| formula | system | method | remark | result |
|---|---|---|---|---|
| reaction of adsorbed H2 with adsorbed F to give adsorbed HF and adsorbed H on Ir(211) pre-covered with 14.6 F atoms per nm² | slab cell with a surface area of 1.09 nm² | harmonic transition-state theory on r2SCAN+rVV10//rev-vdW-DF2 | the same calculation in rev-vdW-DF2 missed its lab check on clean surfaces' barriers; the layer rearranges into a higher form than its reference, and a lower one may exist; the layer has a lower arrangement that the search missed; a lower minimum lies just before the saddle | log10 k_fwd (s⁻¹ per site, unit coverages) at 200 °C 12.5; log10 k_fwd (s⁻¹ per site, unit coverages) at 300 °C 11.9; log10 k_fwd (s⁻¹ per site, unit coverages) at 400 °C 11.5 |
| reaction Ru(tmm)(CO)3* → Ru(CO)3* + tmm* on Ru(10-15) precovered with 8.9 CO per nm² | 1.69 nm² cell, tmm: trimethylenemethane | harmonic transition-state theory on optB88-vdW//rev-vdW-DF2 | the same calculation in rev-vdW-DF2 missed its lab check on clean surfaces' barriers; an adsorbed state may be short-lived; the saddle has no imaginary mode on a rigid slab; may be too fast, as any rise to the separated fragments isn't counted | 200 °C forward rate constant, log10(k/s⁻¹) 6.1; 300 °C forward rate constant, log10(k/s⁻¹) 7.4; 400 °C forward rate constant, log10(k/s⁻¹) 8.3 |
| elementary step CH3CO* → CH3* + CO* on Rh(111) at an O precoverage of 11.9 nm⁻² | slab cell with a surface area of 1.01 nm² | harmonic transition-state theory on rev-vdW-DF2 | this method missed its lab check on clean surfaces' barriers | 200 °C forward rate constant, log10(k/s⁻¹) -0.7; 300 °C forward rate constant, log10(k/s⁻¹) 1.7; 400 °C forward rate constant, log10(k/s⁻¹) 3.4; log₁₀(k_−1/s⁻¹), reverse step, per site with θ = 1 for each reacting adsorbate, T = 300 °C -2.2 |